Simulation summary

Within PET-OMat-S+D3(BJ) (machine-learned potential), MgHg₂STeSe [P1, No. 1] is found to have a B_0 of 46 GPa.